kappa-Al2O3 / r²SCAN / density: 3.77 g/cm^3 / energy relative to the most stable decomposition products: 25 meV per atom / E_coh: 6.42 eV atom⁻¹ [measured: density 3.72 g/cm³ (κ); Al2O3 (phase not stated): cohesive energy 3077 kJ/mol (298 K, atomisation enthalpy at 25 C, from thermochemical cycle)]
HfZr [R-3m], (01-18) surface / r2SCAN+D4 / surface energy γ: 1.67 J/m^2